- Li2InBS4 (space group I-4): PET-OMAD-S (machine-learned potential) V/N 18.5 Å3/atom
- Ni2CoAl3 (space group P4/mmm, #123): MACE-MPA-0 (machine-learned potential) V/N 11.9 Å3/atom